DFT results

formula & symmetry & case & method & result \\
\hline
(10-10)-oriented AuGe$_2$In$_3$Sr$_3$ surface & P-62m, No. 189 & 13.0 Å thick & GGA-PBEsol & surface energy 0.80 J/m2 \\
AgBaCrTe$_3$ & P2$_1$/m, No. 11 & - & MACE-MPA-0 (machine-learned potential) & bulk modulus B$_0$ 32 GPa \\
(100)-oriented α-NbPt$_3$ surface & - & 9.1 Å thick & MS-B86bl & calculated band-gap energy 0.00 eV \\
RhCu5 & C2/m & (010) surface, 7.3 Å film & GAM & E$_{vac}$ − E$_F$ 4.49 eV \\